At the r2SCAN+rVV10 shifted to the HSE06 gap level, C5H4N2O5Pb (P2_1/c) shows a principal refractive index at 589 nm (axis inclined 10° to c) of 1.67, a principal refractive index at 589 nm (axis close to the bc-plane normal) of 1.97 and a n (E ∥ b, λ = 589 nm) of 1.97.
As measured, WO3 (P21/c) has a refractive index of 2.5 (single crystal, 298 K, mean of principal indices, modified Chaulnes method). According to r2SCAN shifted to the HSE06 gap, tungsten(VI) oxide (WO3) (P2_12_12_1) has a refractive index n_a at 589 nm of 2.40, a n (E ∥ b, λ = 589 nm) of 2.48 and a n_c(589 nm) of 2.29.
At the r2SCAN+rVV10 shifted to the HSE06 gap level, C19H17NO3 (P-1) shows a refractive index at 589 nm in a direction 37° from the b axis of 1.59, a principal refractive index at 589 nm (axis inclined 34° to c) of 2.04 and a refractive index n at 39° from [100] (λ = 589 nm) of 2.27.
At the r2SCAN+rVV10 shifted to the HSE06 gap level, CsTlPaCl6 (P-31c) shows an ordinary-ray index of refraction at a wavelength of 589 nm of 1.76 and a n_c(589 nm) of 1.71.
According to r2SCAN shifted to the HSE06 gap, Am3CmV4O16 (C222) has a refractive index n_a at 589 nm of 2.20, a n (E ∥ b, λ = 589 nm) of 2.05 and a n_c(589 nm) of 2.05.
According to r2SCAN+rVV10 shifted to the HSE06 gap, In4AtBr3 (Cmmm) has a refractive index n_a at 589 nm of 2.99, a n (E ∥ b, λ = 589 nm) of 3.00 and a n_c(589 nm) of 3.03.
According to r2SCAN shifted to the HSE06 gap, SnAuLa3S7 (P6_3) has an ordinary-ray index of refraction at a wavelength of 589 nm of 2.82 and a n_c(589 nm) of 2.74.
At the r2SCAN shifted to the HSE06 gap level, indium niobate (InNbO4) (Pnc2) shows a refractive index n_a at 589 nm of 2.24, a n (E ∥ b, λ = 589 nm) of 2.23 and a n_c(589 nm) of 2.10.
At the r2SCAN shifted to the HSE06 gap level, Cs3KRe2O8 (C2/m) shows a refractive index n at 41° from [100] (λ = 589 nm) of 1.80, a n (E ∥ b, λ = 589 nm) of 1.84 and a principal refractive index at 589 nm (axis inclined 38° to c) of 1.92.
According to r2SCAN shifted to the HSE06 gap, Be2MgTeO6 (C2/c) has a refractive index n at 30° from [100] (λ = 589 nm) of 1.75, a n (E ∥ b, λ = 589 nm) of 1.78 and a principal refractive index at 589 nm (axis inclined 54° to c) of 1.81.
At the r2SCAN shifted to the HSE06 gap + SOC level, Bi6Sr4Se13 (P2_1/m) shows a n (E ∥ b, λ = 589 nm) of 4.18, a refractive index n at 14° from [100] (λ = 589 nm) of 3.82 and a principal refractive index at 589 nm (axis inclined 13° to c) of 3.94.
At the r2SCAN+rVV10 shifted to the HSE06 gap level, SnInCsI4 (I4mm) shows an ordinary-ray index of refraction at a wavelength of 589 nm of 2.70 and a n_c(589 nm) of 2.60.
At the r2SCAN+U shifted to the HSE06 gap level, V3Y2O9 (P2_1) shows a refractive index n_a at 589 nm of 2.87, a n (E ∥ b, λ = 589 nm) of 2.97 and a n_c(589 nm) of 3.01.
At the r2SCAN+rVV10 shifted to the HSE06 gap level, ordered CaTe0.75Se0.25 (Cmmm) shows a refractive index n_a at 589 nm of 2.57, a n (E ∥ b, λ = 589 nm) of 2.56 and a n_c(589 nm) of 2.57.
At the r2SCAN shifted to the HSE06 gap level, BiCuSCl2 (Cmcm) shows a refractive index n_a at 589 nm of 3.16, a n (E ∥ b, λ = 589 nm) of 2.96 and a n_c(589 nm) of 2.81.
According to r2SCAN+rVV10 shifted to the HSE06 gap, Ca(SCN)2·2H2O (Pnma) has a refractive index n_a at 589 nm of 1.87, a n (E ∥ b, λ = 589 nm) of 1.60 and a n_c(589 nm) of 2.01.